harmonic transition-state theory on r²SCAN+rVV10//rev-vdW-DF2 gives the reaction Ir(hfac)(CO)2* → Ir(CF3C(O)CC(CF3)O)(CO)2* + H* on Ir(111) precovered with 23.0 B per nm² (1.61 nm² cell, hfac: hexafluoroacetylacetonate) (remark: the same calculation in rev-vdW-DF2 missed its lab check on clean surfaces' barriers; the surface itself rearranges; the layer rearranges into a higher form than its reference, and a lower one may exist; the layer has a lower arrangement that the search missed; the search may have missed a lower arrangement of the layer; may be too fast, as any rise to the separated fragments isn't counted) a log₁₀ of the forward rate constant kf (s⁻¹) at 200 °C of -7.8, a log₁₀ of the forward rate constant kf (s⁻¹) at 300 °C of -3.9 and a log₁₀ of the forward rate constant kf (s⁻¹) at 400 °C of -1.3.